First-principles data

Crystal  System  Method  Remark  Highest occupied level of the slab's upper half (relative to vacuum) [eV]  Lowest unoccupied level of the slab's upper half (relative to vacuum) [eV]
GaN(0001), with three F for every four top Ga atoms, after adsorbing 5.7 HF per nm²  1.05 nm² cell  r2SCAN+rVV10  a rebuilt layer, which a real surface needn't reach; the polar slab has an unscreened field  -7.86  -4.35
4H-SiC(000-1), with one H on each top C atom, after adsorbing 6.1 HF per nm²  0.98 nm² cell  HSE06//r2SCAN+rVV10  a rebuilt layer, which a real surface needn't reach; on the hexagonally stacked one of this polytype's two terraces; r2SCAN+rVV10 missed its lab check on level shifts  -6.01  -2.50